Computed values

evGW0@PBEsol gives RbScO<sub>2</sub> (R-3m, #166) a computed smallest direct gap of 2.825 eV.
MS1 gives Cd<sub>5</sub>ZnMgTe<sub>7</sub> (Cm, #8) (under an applied pressure of 1 GPa) a computed smallest direct gap of 1.249 eV.
HSE06 gives NaCl-type SrS (+1.6% uniaxial deformation along [111]) a computed smallest direct gap of 3.966 eV. As measured, unstrained SrS (NaCl type, Fm-3m) has a smallest direct gap of 4.83 eV (single crystal, 2 K, direct gap at X point).
evGW0@r2SCAN gives half-Heusler ZrNiGe (F-43m) (+3% biaxial strain in the (001) plane) a computed smallest direct gap of 1.791 eV.
HSE06 gives B<sub>2</sub>NP (P-4m2, #115) (under an applied pressure of 4 GPa) a computed smallest direct gap of 2.202 eV.
HSE06 gives GaLaOSe<sub>2</sub> (Pca2<sub>1</sub>, #29) a computed smallest direct gap of 2.607 eV.
HSE06 gives Ga<sub>6</sub>InAs<sub>7</sub> (R3m, #160) a computed smallest direct gap of 0.889 eV.
DD-RSH-CAM predicts that TiAs<sub>2</sub>O<sub>6</sub>F<sub>2</sub> (P-3m1, #164) has a computed smallest direct gap of 6.639 eV.